Relaxed structures from a DFT study of these cases:
- N on Si's site with added H near the interface of nitrided SiO2 on Si(001)
- N on Si's site near the interface of nitrided SiO2 on Si(001)

They can include metastable forms and reference structures, such as a clean host or a free molecule. Learned potentials proposed many of the starting structures, and made any amorphous part.

A periodic cell (H5N10O79Si168, charge +1), relaxed in HSE06:
262
Lattice="12.1738 0 0 0 12.1738 0 0.1774 0.0424 29.7856" pbc="T T T"
O 0.746 5.75 0.177
O 4.881 9.832 0.201
Si 10.703 11.732 0.349
Si 1.615 0.295 0.384
O 7.218 2.583 0.354
Si 8.765 3.044 0.581
Si 4.029 5.373 0.595
Si 10.771 7.877 0.623
Si 6.374 10.363 0.633
Si 5.782 1.909 0.691
O 1.295 3.399 0.686
Si 3.43 9.27 0.739
Si 8.502 6.983 0.759
Si 0.078 6.337 1.59
Si 9.798 1.26 1.765
Si 1.412 2.199 1.788
Si 10.946 9.879 1.829
Si 4.86 3.657 1.939
Si 8.616 4.954 1.922
Si 3.761 7.287 1.909
Si 7.359 8.64 1.927
Si 6.108 0.032 2.031
Si 2.428 10.933 1.979
Si 11.642 1.843 3.14
Si 10.562 5.442 3.123
Si 8.031 0.615 3.247
Si 6.742 4.316 3.236
Si 1.843 6.757 3.154
Si 3.085 2.963 3.285
Si 5.568 7.915 3.269
Si 9.174 9.29 3.272
Si 0.602 10.304 3.263
Si 4.246 11.635 3.328
Si 2.434 4.883 4.512
Si 9.861 7.331 4.473
Si 0.041 0.023 4.558
Si 7.383 2.467 4.574
Si 11.053 3.654 4.56
Si 6.157 6.106 4.632
Si 1.258 8.51 4.61
Si 4.914 9.755 4.601
Si 3.708 1.24 4.72
Si 8.588 11.032 4.695
Si 9.204 3.089 5.935
Si 0.666 4.283 5.941
Si 4.275 5.487 5.905
Si 8.034 6.725 5.903
Si 11.608 7.924 5.943
Si 1.842 0.618 5.98
Si 5.578 1.846 5.99
Si 3.096 9.132 5.951
Si 6.741 10.371 5.981
Si 10.439 11.626 5.998
Si 9.819 1.287 7.333
Si 1.267 2.472 7.312
Si 4.924 3.691 7.3
Si 8.597 4.922 7.312
Si 0.052 6.109 7.304
Si 3.699 7.3 7.301
Si 7.398 8.526 7.306
Si 11.025 9.756 7.311
Si 2.481 10.954 7.309
Si 6.143 12.178 7.353
Si 5.541 7.911 8.647
Si 7.991 0.629 8.665
Si 11.64 1.905 8.706
Si 3.101 3.064 8.657
Si 6.737 4.329 8.668
Si 10.42 5.528 8.685
Si 1.877 6.711 8.674
Si 9.219 9.138 8.692
Si 0.673 10.35 8.672
Si 4.295 11.549 8.69
Si 0.065 0.024 9.992
Si 3.697 1.231 9.999
Si 7.386 2.481 9.979
Si 2.52 4.895 10.035
Si 1.257 8.526 10.046
Si 8.577 10.963 10.02
Si 11.069 3.758 10.071
Si 6.129 6.146 10.08
Si 9.833 7.32 10.098
Si 4.884 9.689 10.05
Si 5.543 1.865 11.296
Si 9.22 3.104 11.334
Si 6.722 10.339 11.349
Si 10.425 11.572 11.339
Si 1.88 0.613 11.361
Si 7.976 6.727 11.428
Si 0.748 4.344 11.467
Si 4.279 5.546 11.469
Si 11.679 7.929 11.497
Si 3.031 9.085 11.469
Si 6.094 0.026 12.622
Si 9.858 1.262 12.621
Si 1.34 2.446 12.72
Si 5.033 3.69 12.682
Si 8.677 4.898 12.743
Si 2.417 10.957 12.749
Si 7.263 8.534 12.763
Si 10.968 9.781 12.768
Si 0.313 6.186 12.952
Si 3.465 7.269 12.983
Si 7.973 0.668 13.841
Si 11.682 1.776 14.033
Si 3.183 3.188 13.996
Si 4.265 11.637 14.012
Si 6.842 4.265 14.104
Si 10.525 5.453 14.148
N 1.844 6.713 14.107
Si 9.115 9.173 14.104
Si 5.449 7.96 14.237
Si 0.632 10.269 14.166
Si 2.422 5.148 15.161
Si 8.528 11.14 15.292
Si 3.775 1.326 15.361
Si 7.435 2.36 15.352
Si 9.781 7.294 15.376
Si 1.298 8.241 15.358
Si 11.041 3.54 15.462
Si 6.182 6.037 15.485
Si 4.946 9.958 15.524
Si 12.228 12.177 15.538
Si 5.769 1.307 16.612
Si 0.864 3.972 16.6
Si 4.158 5.883 16.637
Si 1.895 0.979 16.698
Si 9.386 2.388 16.667
Si 7.924 6.989 16.728
Si 3.216 8.897 16.731
H 11.211 9.429 16.71
Si 6.625 11.246 16.683
Si 10.136 12.153 16.673
Si 11.491 7.967 16.794
O 3.873 7.436 17.015
O 7.237 8.5 16.996
O 1.486 2.532 17.11
O 0.748 4.946 17.893
O 2.327 0.048 17.983
H 5.596 1.869 17.976
O 9.052 3.204 18.087
O 4.082 5.13 18.081
N 9.964 11.296 18.2
O 0.422 10.518 18.348
N 7.182 10.811 18.332
N 2.967 9.502 18.36
Si 7.019 9.109 18.502
Si 1.959 10.846 18.776
Si 8.414 6.7 19.013
O 5.539 8.768 19
Si 8.486 11.654 19.067
O 8.229 1.086 19.24
Si 11.212 7.462 19.213
Si 11.21 10.581 19.184
O 8.104 8.284 19.399
Si 8.396 2.688 19.483
Si 0.834 5.215 19.488
O 7.171 5.818 19.514
Si 4.027 8.727 19.538
Si 3.774 5.564 19.631
N 9.96 6.218 19.64
O 0.435 6.779 19.706
O 6.915 3.27 19.838
O 3.682 7.168 19.821
O 2.325 4.948 20.032
N 10.982 9.015 20.011
O 11.864 4.321 20.194
O 1.988 11.068 20.371
O 11.338 11.714 20.35
Si 6.542 4.712 20.498
O 4.94 4.908 20.539
O 8.772 11.147 20.58
Si 10.37 4.79 20.666
N 9.386 3.303 20.776
O 3.978 9.571 20.921
Si 10.094 11.681 21.391
Si 2.899 10.567 21.613
Si 10.732 9.017 21.761
O 7.287 4.969 21.911
O 9.829 0.905 22.046
O 10.527 5.323 22.203
O 9.414 8.21 22.216
Si 9.302 2.398 22.293
O 3.495 11.902 22.291
O 10.498 10.503 22.387
O 12.022 8.472 22.57
O 2.12 9.718 22.728
O 7.845 2.215 23.014
O 5.839 0.494 23.074
O 10.376 3.007 23.315
O 5.429 5.546 23.45
Si 7.027 5.637 23.364
Si 10.989 4.481 23.518
O 7.444 7.194 23.503
Si 4.307 0.289 23.559
O 0.418 4.429 23.627
Si 0.92 9.114 23.606
Si 8.736 8.165 23.701
Si 6.98 1.214 23.975
O 2.888 5.256 24.012
O 3.84 1.735 24.159
O 8.375 9.636 24.306
O 7.771 4.767 24.511
O 7.911 0.06 24.565
Si 4.369 5.43 24.633
H 9.67 7.532 24.626
O 1.391 7.922 24.587
O 0.352 10.281 24.555
Si 1.57 4.651 24.728
O 4.165 11.371 24.745
O 10.34 5.038 24.881
O 10.271 11.424 25.084
O 6.175 1.946 25.216
Si 8.716 10.982 25.161
Si 4.619 2.445 25.425
O 4.662 4.065 25.452
O 4.538 6.771 25.516
O 1.891 3.314 25.566
Si 8.951 4.638 25.624
Si 11.646 10.907 25.743
O 1.096 5.668 25.865
O 5.348 9.38 25.924
Si 0.876 7.237 25.961
O 11.48 7.424 26.245
Si 4.354 10.65 26.162
O 9.049 3.154 26.264
Si 5.25 7.853 26.489
O 0.32 12.046 26.502
O 2.975 10.012 26.739
O 8.354 10.773 26.722
O 8.681 5.656 26.825
N 3.781 2.056 26.905
O 6.72 7.365 26.863
O 11.251 9.863 26.903
Si 2.293 2.936 27.089
O 1.667 7.81 27.231
O 9.203 8.187 27.265
Si 10.799 8.393 27.337
O 4.838 11.758 27.259
O 10.801 1.518 27.498
Si 8.141 7 27.507
Si 9.391 2.281 27.596
O 1.161 2.007 27.725
Si 2.851 8.742 27.746
Si 12.236 0.848 27.77
H 7.271 1.35 27.774
O 4.262 7.936 27.77
N 8.235 1.058 27.861
Si 4.208 0.859 28.061
O 2.333 4.229 28.089
Si 8.445 11.56 28.135
O 11.32 8.094 28.823
O 9.521 3.316 28.857
O 9.866 11.351 28.913
O 2.95 0.439 28.996
O 5.341 1.486 29.034
O 7.976 6.761 29.083
O 7.312 10.865 29.06
H 5.116 5.619 29.224
O 2.57 9.18 29.262
N 0.212 0.121 29.361
Si 2.089 4.684 29.642

A periodic cell (H5N10O79Si168, net moment 1 μB), relaxed in HSE06:
262
Lattice="12.1738 0 0 0 12.1738 0 0.1774 0.0424 29.7856" pbc="T T T"
O 0.749 5.74 0.177
O 4.885 9.819 0.189
Si 10.703 11.725 0.349
Si 1.617 0.284 0.388
O 7.226 2.565 0.351
Si 8.77 3.037 0.578
Si 4.037 5.361 0.595
Si 10.777 7.861 0.622
Si 6.375 10.356 0.629
Si 5.789 1.897 0.698
O 1.304 3.387 0.683
Si 3.436 9.256 0.735
Si 8.508 6.966 0.752
Si 0.081 6.322 1.595
Si 9.804 1.25 1.76
Si 1.423 2.187 1.786
Si 10.95 9.865 1.818
Si 4.869 3.646 1.94
Si 8.621 4.942 1.921
Si 3.768 7.275 1.906
Si 7.362 8.624 1.912
Si 6.111 0.017 2.031
Si 2.434 10.916 1.975
Si 11.653 1.821 3.131
Si 10.57 5.42 3.119
Si 8.04 0.596 3.239
Si 6.752 4.298 3.235
Si 1.851 6.737 3.151
Si 3.096 2.945 3.283
Si 5.577 7.898 3.263
Si 9.178 9.265 3.258
Si 0.608 10.278 3.253
Si 4.252 11.613 3.325
Si 11.069 3.628 4.548
Si 2.444 4.862 4.508
Si 9.868 7.31 4.464
Si 0.05 12.169 4.545
Si 7.394 2.445 4.566
Si 6.166 6.088 4.626
Si 1.266 8.489 4.605
Si 4.924 9.734 4.598
Si 3.717 1.217 4.713
Si 8.593 11.005 4.679
Si 9.224 3.059 5.918
Si 0.677 4.255 5.933
Si 4.287 5.463 5.899
Si 8.044 6.704 5.895
Si 11.616 7.896 5.935
Si 3.106 9.106 5.944
Si 1.851 0.587 5.966
Si 5.591 1.814 5.979
Si 6.753 10.346 5.977
Si 10.445 11.587 5.976
Si 9.824 1.242 7.303
Si 1.275 2.436 7.296
Si 4.941 3.658 7.282
Si 8.625 4.893 7.286
Si 0.065 6.082 7.294
Si 3.712 7.275 7.294
Si 7.412 8.504 7.305
Si 11.034 9.727 7.301
Si 2.491 10.928 7.301
Si 6.15 12.149 7.351
Si 3.117 3.02 8.631
Si 6.772 4.289 8.629
Si 5.555 7.885 8.643
Si 8.006 0.597 8.654
Si 11.638 1.85 8.671
Si 10.434 5.502 8.675
Si 1.892 6.678 8.661
Si 9.238 9.105 8.693
Si 0.682 10.318 8.658
Si 4.304 11.511 8.689
Si 3.703 1.196 9.994
Si 7.401 2.451 9.964
Si 11.061 3.693 10.018
Si 2.542 4.848 9.999
Si 6.185 6.097 10.031
Si 1.269 8.498 10.028
Si 8.587 10.934 10.014
Si 0.073 12.162 9.98
Si 9.872 7.297 10.109
Si 4.877 9.651 10.062
Si 5.563 1.824 11.28
Si 9.222 3.094 11.325
Si 6.731 10.306 11.34
Si 10.434 11.545 11.333
Si 1.887 0.563 11.359
Si 0.733 4.262 11.374
Si 4.35 5.489 11.382
Si 8 6.705 11.416
Si 11.73 7.883 11.512
Si 3.029 9.008 11.48
Si 9.862 1.252 12.604
Si 6.105 12.164 12.617
Si 1.36 2.419 12.694
Si 5.053 3.65 12.653
Si 8.707 4.899 12.757
Si 7.258 8.503 12.757
Si 10.987 9.759 12.77
Si 2.413 10.904 12.755
Si 0.433 6.072 12.864
Si 3.456 7.099 12.892
N 2.032 6.278 13.711
Si 7.98 0.663 13.834
Si 11.661 1.859 14.009
Si 3.229 3.095 13.988
Si 4.273 11.577 14
Si 6.835 4.273 14.093
Si 10.597 5.489 14.119
Si 9.114 9.17 14.086
Si 5.41 7.914 14.182
Si 0.572 10.43 14.199
Si 2.461 5.077 15.016
Si 3.777 1.252 15.342
Si 7.424 2.366 15.332
Si 8.544 11.139 15.288
Si 9.799 7.308 15.364
Si 12.182 0.137 15.525
Si 11.032 3.593 15.46
Si 6.146 6.046 15.484
Si 4.937 9.903 15.507
Si 1.066 8.768 15.751
Si 0.896 4.015 16.532
Si 5.769 1.282 16.583
Si 4.074 5.937 16.58
Si 6.625 11.226 16.649
Si 10.115 0.036 16.684
Si 1.884 1.018 16.696
Si 9.364 2.426 16.653
Si 7.915 6.992 16.692
Si 3.152 9.006 16.787
Si 11.279 8.177 16.927
O 3.686 7.472 16.955
O 7.227 8.501 16.989
H 10.589 9.496 17.022
O 1.53 2.589 17.084
O 0.774 5.007 17.822
O 2.27 0.104 18.012
H 5.587 1.836 17.95
O 4.038 5.205 18.047
O 9.018 3.227 18.085
N 9.965 11.406 18.246
N 7.191 10.821 18.313
N 3.014 9.596 18.432
O 0.409 10.535 18.408
Si 7.027 9.123 18.491
Si 1.948 10.897 18.814
Si 8.392 6.71 18.984
O 5.554 8.784 19.023
Si 8.46 11.695 19.073
Si 11.142 7.509 19.24
Si 11.185 10.619 19.218
O 8.163 1.118 19.265
Si 0.806 5.261 19.419
O 8.114 8.298 19.383
Si 8.359 2.717 19.478
O 7.125 5.857 19.483
Si 3.74 5.625 19.597
Si 4.049 8.785 19.577
N 9.917 6.235 19.657
O 0.383 6.814 19.673
O 6.883 3.311 19.836
O 3.672 7.227 19.831
O 2.289 5.015 20.003
O 11.837 4.343 20.111
N 10.94 9.055 20.061
O 1.985 11.118 20.412
O 11.32 11.726 20.412
Si 6.502 4.758 20.472
O 4.901 4.95 20.51
Si 10.359 4.804 20.639
O 8.736 11.174 20.587
N 9.363 3.323 20.772
O 4.003 9.613 20.974
Si 10.05 11.695 21.415
Si 2.901 10.601 21.639
Si 10.701 9.048 21.796
O 7.263 5.018 21.883
O 9.781 0.922 22.065
O 10.562 5.323 22.18
Si 9.278 2.424 22.287
O 9.405 8.206 22.258
O 3.486 11.939 22.321
O 10.426 10.523 22.432
O 12.003 8.512 22.595
O 2.12 9.744 22.749
O 7.825 2.255 23.027
O 5.841 0.51 23.098
O 10.364 3.018 23.307
Si 7.016 5.65 23.349
Si 11 4.483 23.498
O 5.422 5.52 23.456
O 7.401 7.215 23.514
Si 4.309 0.312 23.581
O 0.428 4.407 23.622
Si 0.919 9.133 23.617
Si 8.701 8.174 23.726
Si 6.983 1.239 23.989
O 2.888 5.255 24.029
O 3.848 1.759 24.181
O 8.347 9.653 24.319
O 7.788 4.784 24.484
O 7.924 0.089 24.572
Si 4.369 5.43 24.644
O 1.394 7.927 24.582
O 0.357 10.289 24.583
Si 1.567 4.644 24.732
H 9.607 7.534 24.672
O 4.166 11.388 24.762
O 10.355 5.051 24.861
O 10.268 11.422 25.108
O 6.183 1.963 25.239
Si 8.708 10.996 25.167
Si 4.626 2.459 25.449
O 4.661 4.079 25.488
O 4.549 6.783 25.507
O 1.889 3.313 25.578
Si 8.965 4.651 25.6
Si 11.645 10.912 25.765
O 1.074 5.668 25.855
O 5.352 9.388 25.926
Si 0.873 7.24 25.951
O 11.479 7.444 26.233
Si 4.356 10.654 26.171
O 9.06 3.17 26.252
Si 5.258 7.859 26.487
O 0.32 12.058 26.512
O 2.979 10.009 26.743
O 8.339 10.781 26.725
O 8.693 5.671 26.799
N 3.783 2.058 26.921
O 6.728 7.373 26.864
O 11.26 9.872 26.932
Si 2.296 2.938 27.1
O 1.673 7.801 27.222
O 9.208 8.197 27.282
Si 10.806 8.396 27.344
O 4.843 11.756 27.27
O 10.806 1.533 27.501
Si 8.15 7.001 27.503
Si 9.394 2.295 27.587
O 1.165 2.012 27.741
Si 2.853 8.734 27.743
Si 12.236 0.856 27.782
N 8.238 1.069 27.845
H 7.274 1.361 27.758
O 4.267 7.931 27.765
Si 4.21 0.856 28.071
O 2.337 4.236 28.09
Si 8.442 11.571 28.135
O 9.515 3.325 28.85
O 11.335 8.067 28.82
O 9.865 11.36 28.906
O 2.95 0.427 28.996
O 5.343 1.48 29.04
O 7.986 6.735 29.073
O 7.311 10.879 29.062
H 5.117 5.606 29.218
O 2.571 9.164 29.26
N 0.213 0.118 29.364
Si 2.096 4.679 29.648

A periodic cell (H5N10O79Si168, charge -1), relaxed in HSE06:
262
Lattice="12.1738 0 0 0 12.1738 0 0.1774 0.0424 29.7856" pbc="T T T"
O 0.753 5.738 0.18
O 4.887 9.819 0.189
O 7.228 2.564 0.349
Si 1.62 0.283 0.392
Si 10.704 11.725 0.353
Si 8.772 3.036 0.582
Si 4.042 5.36 0.601
Si 10.78 7.861 0.625
Si 6.378 10.354 0.633
Si 5.791 1.897 0.701
O 1.31 3.383 0.683
Si 3.438 9.256 0.738
Si 8.511 6.965 0.756
Si 0.084 6.321 1.599
Si 9.807 1.25 1.763
Si 1.428 2.186 1.79
Si 10.953 9.865 1.821
Si 4.874 3.644 1.946
Si 8.625 4.941 1.926
Si 3.771 7.275 1.911
Si 7.364 8.623 1.916
Si 6.114 0.017 2.034
Si 2.437 10.915 1.979
Si 11.659 1.819 3.135
Si 10.574 5.419 3.124
Si 8.044 0.596 3.244
Si 6.757 4.297 3.242
Si 1.855 6.736 3.157
Si 3.1 2.943 3.289
Si 5.58 7.897 3.269
Si 9.181 9.264 3.262
Si 0.612 10.277 3.258
Si 4.257 11.612 3.331
Si 2.45 4.861 4.516
Si 9.874 7.311 4.47
Si 7.4 2.444 4.574
Si 11.077 3.627 4.552
Si 6.171 6.088 4.634
Si 1.271 8.489 4.612
Si 4.929 9.734 4.606
Si 0.056 12.168 4.551
Si 3.723 1.216 4.72
Si 8.597 11.004 4.684
Si 9.234 3.057 5.923
Si 0.683 4.254 5.941
Si 4.293 5.461 5.908
Si 8.05 6.705 5.903
Si 11.622 7.896 5.943
Si 1.857 0.585 5.973
Si 5.598 1.813 5.988
Si 3.111 9.106 5.953
Si 6.759 10.348 5.986
Si 10.45 11.584 5.982
Si 9.83 1.239 7.31
Si 1.28 2.433 7.304
Si 4.945 3.655 7.292
Si 8.639 4.892 7.289
Si 0.072 6.081 7.302
Si 3.719 7.274 7.303
Si 7.421 8.506 7.314
Si 11.041 9.728 7.311
Si 2.497 10.927 7.311
Si 6.157 12.15 7.364
Si 3.12 3.016 8.643
Si 6.787 4.283 8.627
Si 8.017 0.595 8.668
Si 11.644 1.844 8.678
Si 10.443 5.503 8.687
Si 1.898 6.677 8.671
Si 5.563 7.885 8.651
Si 9.248 9.104 8.704
Si 0.689 10.319 8.671
Si 4.31 11.511 8.701
Si 3.702 1.19 10.012
Si 7.41 2.453 9.975
Si 11.07 3.688 10.022
Si 2.546 4.845 10.008
Si 6.208 6.091 10.025
Si 1.277 8.498 10.04
Si 8.602 10.933 10.029
Si 0.08 12.163 9.997
Si 9.89 7.301 10.126
Si 4.881 9.65 10.074
Si 5.568 1.825 11.287
Si 9.231 3.101 11.338
Si 6.74 10.304 11.347
Si 1.89 0.553 11.389
Si 0.732 4.265 11.384
Si 4.376 5.484 11.365
Si 8.012 6.708 11.422
Si 10.449 11.538 11.357
Si 11.744 7.892 11.536
Si 3.033 9.01 11.495
Si 9.871 1.255 12.611
Si 6.108 12.162 12.62
Si 1.368 2.427 12.708
Si 5.056 3.652 12.659
Si 8.726 4.911 12.773
Si 7.268 8.503 12.768
Si 11.029 9.772 12.811
Si 2.388 10.885 12.792
Si 0.451 6.077 12.873
Si 3.485 7.08 12.867
N 2.104 6.156 13.591
Si 7.985 0.664 13.835
Si 11.667 1.857 14.021
Si 3.238 3.105 14.009
Si 4.273 11.566 13.995
Si 6.841 4.279 14.093
Si 10.614 5.521 14.139
Si 9.131 9.171 14.089
Si 5.412 7.918 14.184
Si 0.605 10.35 14.309
Si 2.466 5.102 15.018
Si 3.778 1.243 15.333
Si 7.425 2.369 15.329
Si 8.544 11.138 15.288
Si 9.818 7.335 15.402
Si 12.188 0.121 15.525
Si 11.039 3.604 15.457
Si 6.143 6.048 15.486
Si 4.902 9.894 15.515
Si 1.118 8.451 15.583
Si 0.905 4.027 16.526
Si 5.769 1.275 16.572
Si 9.368 2.434 16.645
Si 4.072 5.966 16.59
Si 6.612 11.215 16.635
Si 10.116 0.046 16.679
Si 1.88 1.022 16.69
Si 7.912 7.002 16.684
Si 3.07 8.98 16.757
Si 11.347 8.227 16.914
O 3.767 7.504 17.016
O 7.211 8.505 16.991
O 1.541 2.598 17.073
H 10.619 9.522 17.071
O 0.774 5 17.831
H 5.588 1.83 17.94
O 2.273 0.119 18.013
O 4.024 5.202 18.047
O 9.014 3.23 18.082
N 9.953 11.431 18.249
N 7.181 10.828 18.307
N 2.99 9.596 18.419
O 0.397 10.566 18.406
Si 7.016 9.129 18.491
Si 1.941 10.904 18.799
Si 8.391 6.721 18.973
O 5.553 8.797 19.044
Si 8.445 11.705 19.065
Si 11.149 7.518 19.207
Si 11.173 10.627 19.205
O 8.145 1.126 19.275
Si 0.803 5.265 19.422
O 8.111 8.307 19.381
Si 8.351 2.724 19.472
O 7.123 5.874 19.49
Si 3.732 5.63 19.593
N 9.915 6.24 19.649
Si 4.03 8.788 19.551
O 0.376 6.815 19.683
O 6.878 3.323 19.833
O 3.663 7.23 19.835
O 2.284 5.017 20.014
O 11.835 4.346 20.122
N 10.936 9.062 20.053
O 1.978 11.134 20.403
O 11.306 11.728 20.413
Si 6.496 4.77 20.465
O 4.895 4.959 20.511
Si 10.354 4.816 20.629
O 8.717 11.182 20.584
N 9.357 3.329 20.77
O 3.984 9.61 20.962
Si 10.034 11.695 21.407
Si 2.889 10.601 21.62
Si 10.691 9.051 21.779
O 7.255 5.019 21.884
O 9.771 0.92 22.07
O 10.55 5.328 22.18
Si 9.275 2.426 22.277
O 9.396 8.206 22.251
O 3.481 11.933 22.321
O 10.407 10.522 22.427
O 11.986 8.516 22.597
O 2.105 9.754 22.741
O 7.823 2.257 23.029
O 5.838 0.511 23.095
O 10.358 3.019 23.305
Si 7.013 5.652 23.346
Si 10.992 4.484 23.49
O 5.419 5.527 23.461
O 7.401 7.215 23.524
Si 4.306 0.307 23.575
O 0.422 4.409 23.625
Si 0.907 9.139 23.606
Si 8.702 8.175 23.719
Si 6.981 1.24 23.984
O 2.884 5.255 24.03
O 3.843 1.753 24.18
O 8.345 9.651 24.323
O 7.781 4.783 24.486
O 7.916 0.087 24.575
Si 4.365 5.43 24.645
O 1.387 7.935 24.576
O 0.352 10.293 24.584
Si 1.561 4.647 24.731
H 9.613 7.539 24.665
O 4.171 11.387 24.763
O 10.352 5.049 24.86
O 10.264 11.427 25.112
O 6.179 1.962 25.237
Si 8.705 10.996 25.166
Si 4.623 2.456 25.445
O 4.656 4.076 25.485
O 4.543 6.779 25.516
O 1.885 3.317 25.58
Si 8.962 4.651 25.596
Si 11.641 10.914 25.764
O 1.075 5.675 25.855
Si 0.871 7.247 25.945
O 5.352 9.385 25.93
O 11.477 7.445 26.235
Si 4.359 10.655 26.171
O 9.058 3.171 26.255
Si 5.256 7.857 26.491
O 0.317 12.058 26.515
O 2.981 10.014 26.747
O 8.337 10.781 26.726
O 8.691 5.671 26.798
N 3.781 2.057 26.919
O 6.725 7.371 26.872
O 11.256 9.873 26.932
Si 2.295 2.939 27.1
O 1.671 7.809 27.217
O 9.206 8.196 27.283
Si 10.804 8.396 27.346
O 4.846 11.758 27.27
O 10.807 1.537 27.504
Si 8.15 6.999 27.505
Si 9.394 2.296 27.589
O 1.165 2.013 27.741
Si 2.852 8.737 27.745
Si 12.236 0.857 27.785
N 8.239 1.069 27.845
H 7.275 1.359 27.755
O 4.264 7.932 27.769
Si 4.21 0.857 28.072
O 2.339 4.236 28.092
Si 8.444 11.571 28.137
O 11.334 8.068 28.821
O 9.515 3.327 28.852
O 9.867 11.361 28.907
O 2.95 0.427 28.995
O 5.342 1.484 29.041
O 7.99 6.73 29.075
O 7.313 10.878 29.063
H 5.12 5.603 29.222
O 2.571 9.164 29.262
N 0.215 0.118 29.366
Si 2.1 4.678 29.652
